DFT results

| crystal | symmetry | case | theory | result |
|---|---|---|---|---|
| N5 Ta4 | I4/m | biaxial ε_∥ = -3%, (100) plane | DFT (LDA) | computed electronic band gap 0.00 eV |
| Hg1 Pb2 Se1 Te2 | I4/mmm | - | DFT-PBEsol | lattice constant a 4.506 angstrom; lattice parameter c 18.00 angstrom; crystal density 8.622 g/cm3; mean nearest-neighbour distance 2.836 angstrom |
| Al2 B1 In1 N4 | P2/m | - | DFT-PBEsol | computed electronic band gap 1.11 eV |
| Ge1 Ni1 Ti1 | P6̄2m | - | PET-MAD-S 1.6 (machine-learned potential) | V/N 13.7 Å^3/atom |